First-principles data

* Sr6LiMgPd6 in C2/m: r2SCAN+SOC (remark: doubtful: it includes the strain energy of another functional's geometry) mixing energy relative to Sr3MgPd3 and Sr3LiPd3 in the Cmcm structure -1.288 meV/atom